Simulation summary

1. W thermal ALD on W(110) with WOF$_{4}$ as the precursor and H$_{2}$ as the co-reactant, doses: 10 Pa for 2 s then 100 Pa for 10 s, with 5 s purges: a mean-field microkinetic model on RPBE//rev-vdW-DF2 (worse than guessing on published processes) (remark: this model missed its lab check; saturation is unsure, as dense layers rebuild the surface; no growth of W; that may be false, as this functional puts deposition too far uphill) net per-cycle W growth at 100 °C 0.00 atoms/nm², net per-cycle W growth at 200 °C 0.00 atoms/nm², net per-cycle W growth at 300 °C 0.052 atoms/nm²